Calculated properties

Compound, Symmetry, System, Theory, Remark, γ_surf [J/m²], measured
MnP-type IrSi, Pnma, "(010) surface, 6.5 Å film", SevenNet-l3i5 (machine-learned potential), -, 1.44, -
Ta3Nb5, P4/mmm, "(110) surface, 11.6 Å film", hybrid DFT (HSE06), doubtful: it includes the strain energy of another functional's geometry, 2.39, -
(0 1 0) Ti2V3Si4 surface, "P2_1/c, #14", slab thickness = 12.8 Å, SevenNet-0 (machine-learned potential), -, 2.24, -
ZrNi2Ge3, I4/mmm, "(101) surface, 7.7 Å film", SOGGA, doubtful: it includes the strain energy of another functional's geometry, 1.88, -
(1 0 1) Mg5Pd4In4 surface, "I4/m, #87", slab thickness = 9.9 Å, DFT (PBEsol), -, 1.03, -
(10-11) UHg2 surface, "P6/mmm, #191", slab thickness = 9.8 Å, DFT (PBEsol), -, 1.04, -
(0 0 1) CaRhSn2 surface, "Cmcm, #63", slab thickness = 3.7 Å, r2SCAN+SOC, -, 1.09, -
(10-10) WNi2 surface, "P6/mmm, #191", slab thickness = 3.5 Å, MACE-MPA-0 (machine-learned potential), -, 2.52, -
In4GaAs4Sb, Imm2, "(010) surface, 8.6 Å film", AM05, doubtful: it includes the strain energy of another functional's geometry, 0.46, -
(1 0 0) LaZr2Ga2 surface, "I4/mmm, #139", slab thickness = 4.3 Å, AM05, doubtful: it includes the strain energy of another functional's geometry, 1.55, -
(10-11) omega-phase Ti surface, -, slab thickness = 6.8 Å, DFT (LDA), doubtful: it includes the strain energy of another functional's geometry, 2.34, "Ti (phase not stated): mean surface energy 1.69 J/m² (solid-vapor, at the melting point)"
(1 0 0) ScPd2Cu surface, "I4/mmm, #139", slab thickness = 10.1 Å, DFT (r2SCAN), -, 1.72, -
NaHClBr, Cm, "(010) surface, 8.8 Å film", PBEsol+D3(BJ), doubtful: it includes the strain energy of another functional's geometry, 0.27, -
(1 0 0) Zr6AuAg surface, "I4/mmm, #139", slab thickness = 11.2 Å, EAM (force field), -, 1.32, -
(1 0 0) HfZrCoSi2 surface, "I-4m2, #119", slab thickness = 3.8 Å, DFT (r2SCAN), doubtful: it includes the strain energy of another functional's geometry, 1.64, -
(0 1 0) Y5S6 surface, "C2/m, #12", slab thickness = 11.5 Å, DFT (LDA), doubtful: it includes the strain energy of another functional's geometry, 1.73, -